DFT results

Calculations on the orthorhombic Cd2KF5(100) surface (Immm, #71) (thickness t = 5.2 Å) with r2SCAN+D3(BJ)-ATM yield an E_vac − E_CBM of 3.5 eV. With r²SCAN, we obtain for the (110) surface of Rb2PdF3Cl (Amm2) (7.1 Å film) an E_vac − E_CBM of 2.9 eV. Calculations on an ultrathin sheet of monoclinic HfTe5 (Cm, #8) (layer number N = 1) with r2SCAN+rVV10 yield an E_vac − E_CBM of 4.3 eV. With GGA-PBEsol, we obtain for the monoclinic AgBS2(001) surface (C2/c, #15) (thickness t = 6.9 Å) an E_vac − E_CBM of 4.0 eV. Calculations on the tetragonal Rb2PoCl6(101) surface (I4/m, #87) (thickness t = 11.9 Å) with HSEsol yield an E_vac − E_CBM of 3.2 eV. With GGA-PBEsol, we obtain for the rhombohedral ordered Cd0.75Zn0.25S0.75Te0.25(11-20) surface (R3m, #160) (thickness t = 8.3 Å) an E_vac − E_CBM of 4.5 eV. Calculations on a (010)-oriented film of SnPbCa2O6 (≈12-Å-thick layer, indices in the ordered crystal's lattice basis) with r²SCAN yield an E_vac − E_CBM of 5.1 eV. With r²SCAN, we obtain for the (11-20) surface of MgCuAs (P3m1) (4.1 Å film) an E_vac − E_CBM of 3.9 eV. Calculations on the (010) surface of ScAgSe2 (P212121) (9.8 Å film) with HISS yield an E_vac − E_CBM of 3.8 eV. Calculations on an ultrathin sheet of orthorhombic ordered WSe0.5Te1.5 (Pmc21, #26) (layer number N = 1) with rVV10 (remark: doubtful) yield an E_vac − E_CBM of 3.6 eV. Calculations on the rhombohedral Pb3Mg2S4Se(11-20) surface (R-3m, #166) (thickness t = 6.0 Å) with optPBE-vdW yield an E_vac − E_CBM of 4.5 eV. With LDA, we obtain for the rhombohedral ordered BaSe0.5Te0.5(11-20) surface (R-3m, #166) (thickness t = 19.0 Å) an E_vac − E_CBM of 2.8 eV. Calculations on the monoclinic AlIn2BSb4(010) surface (Cm, #8) (thickness t = 8.6 Å) with GGA-PBEsol yield an E_vac − E_CBM of 4.2 eV. Calculations on an ultrathin sheet of orthorhombic ordered W0.5Mo0.5S2 (Cmm2, #35) (layer number N = 1) with rVV10 yield an E_vac − E_CBM of 4.3 eV. Calculations on an ultrathin sheet of orthorhombic MoSTe (Imm2, #44) (layer number N = 1) with HSE yield an E_vac − E_CBM of 3.9 eV. Calculations on the monoclinic ordered Mg0.5Cd0.5S0.75Se0.25(010) surface (Cm, #8) (thickness t = 8.2 Å) with sX-LDA yield an E_vac − E_CBM of 3.9 eV. Calculations on the (010) surface of Ba2PdPH (P21/m) (8.8 Å film) with N12-SX yield an E_vac − E_CBM of 1.2 eV. With HSE, we obtain for the (11-20) surface of BiInO3 (R3c) (8.8 Å film) an E_vac − E_CBM of 3.1 eV. With HSE, we obtain for the hexagonal Ca3SeC3(11-20) surface (P-6m2, #187) (thickness t = 6.1 Å) an E_vac − E_CBM of 2.6 eV. With SOGGA, we obtain for a (110)-oriented film of ordered GaP0.5As0.5 (approximately 10 Å thick, with Sb on the outermost As sites) an E_vac − E_CBM of 4.0 eV. Calculations on a sheet of MnBr2 (P63mc) (2 layers) with HSE yield an E_vac − E_CBM of 3.3 eV. Calculations on the monoclinic ordered Mg0.4Cd0.4Hg0.2S(010) surface (Cm, #8) (thickness t = 8.2 Å) with GGA-PBEsol yield an E_vac − E_CBM of 4.2 eV. Calculations on the orthorhombic CuScSrSSe2(110) surface (Cmcm, #63) (thickness t = 3.7 Å) with GGA-PBEsol yield an E_vac − E_CBM of 3.8 eV. With r²SCAN, we obtain for an ultrathin sheet of WAg2Se4 an E_vac − E_CBM of 4.0 eV. Calculations on the monoclinic HgAg2GeSe3Te(010) surface (Cm, #8) (thickness t = 8.4 Å) with MS0 yield an E_vac − E_CBM of 4.4 eV. With r2SCAN+SOC, we obtain for the (010) surface of HgZnS2 (Pna21) (11.9 Å film) an E_vac − E_CBM of 4.4 eV. Calculations on a neutral Sn-on-Se antisite (next to 2 Hf and 1 Sn) in a sheet of HfSn2S3Se3 (27-atom cell) with HISS (remark: doubtful) yield an E_vac − E_CBM of 5.4 eV. Calculations on an ultrathin sheet of monoclinic GeC (P2/m, #10) (2L) with HSE06+D3(BJ) yield an E_vac − E_CBM of 4.3 eV. With GGA-PBEsol, we obtain for the trigonal RhMgRbCl6(11-20) surface (P312, #149) (thickness t = 9.4 Å) an E_vac − E_CBM of 5.6 eV. With TM, we obtain for the monoclinic ordered In2S1.5Se1.5(100) surface (C2, #5) (thickness t = 9.8 Å) an E_vac − E_CBM of 4.8 eV. Calculations on the trigonal Cu3YP2(11-20) surface (P-3m1, #164) (thickness t = 7.9 Å) with HSE (remark: doubtful) yield an E_vac − E_CBM of 3.6 eV. Calculations on the orthorhombic BiAgSF2(100) surface (Cmcm, #63) (thickness t = 3.8 Å) with HSE yield an E_vac − E_CBM of 2.8 eV.